Computed values

compound	symmetry	theory	formation energy [eV/atom]
Gd3Ni13B2	P6/mmm	DFT-r2SCAN	-0.38
Nb4Ru5Pt	C2/m	DFT-r2SCAN	-0.35
C4H6CuO6	P21/c	r2SCAN+rVV10	-0.78
Ta4FeGe	P4/mcc	DFT-r2SCAN	-0.20
Nb4SiC2P	P-6m2	DFT-r2SCAN	-0.75
CaCoP2O7	P-1	r2SCAN+U	-2.62
HfCuSn	P63mc	DFT-r2SCAN	-0.29
C15H9F3O2	P21	r2SCAN+rVV10	-0.32
Mg2Ru2P	P4/mbm	DFT-r2SCAN	-0.47
Sr3Ag3Ga8	Immm	DFT-r2SCAN	-0.41
LaCo4Cu	P-6m2	DFT-r2SCAN	0.06
Y5Bi2Sb2	Cmce	r2SCAN+rVV10	-1.11
NaV(NH3)O3	P63	DFT-r2SCAN	-1.53
HgGaPaO5	C2/c	DFT-r2SCAN	-2.35
Ba2NiRhSn4	Amm2	DFT-r2SCAN	-0.61
Na2Sn5Br12	C2/m	r2SCAN+rVV10	-0.97
NaCr(CO3)(PO4)	P21	r2SCAN+U	-2.06
TaVP4	Cm	DFT-r2SCAN	-0.68
FeP4O12	P-1	r2SCAN+U	-2.13
CaYNiS3	Cmcm	DFT-r2SCAN	-1.83
LaThNi2	P21/m	DFT-r2SCAN	-0.35
Rb2Pd2US4	C2/m	DFT-r2SCAN	-1.24
Ba8Ag2Ge	Cm	DFT-r2SCAN	-0.19
Sr3MgCu3	Cmcm	DFT-r2SCAN	-0.02
HfPd9Ag2	P4/mmm	DFT-r2SCAN	-0.33
Sr2Pd5Au12	R-3m	DFT-r2SCAN	-0.37
Zr3NiPt2Zn3	P-62m	DFT-r2SCAN	-0.75
La8Cu7O19	C2/c	r2SCAN+U	-2.54
Pt9InGa2	P4/mmm	DFT-r2SCAN	-0.45
La2Pt3GaAl4	P-4m2	DFT-r2SCAN	-1.07
C18H6S3	P21	r2SCAN+rVV10	0.13
Ba2PtSi3	Pmm2	DFT-r2SCAN	-0.73